DFT results

Compound	Symmetry	Case	Method	Result
SnNa4O3	Cc	CB electrons	HSE06 + spin-orbit coupling	900 K Seebeck coefficient when doped to 1e+18 carriers per cubic centimeter -683 μV K⁻¹; 900 K Seebeck coefficient when doped to 1e+19 carriers per cubic centimeter -485 μV K⁻¹; 900 K Seebeck coefficient when doped to 1e+20 carriers per cubic centimeter -288 μV K⁻¹; 900 K Seebeck coefficient when doped to 1e+21 carriers per cubic centimeter -110 μV K⁻¹
Al4Ba3O9	P-1	-	HSE06 hybrid DFT	electronic dielectric constant 2.85; refr. index 1.69; Δn 0.013; reflectivity below the band gap 0.066; electronic polarizability 23.2 Å³ per formula unit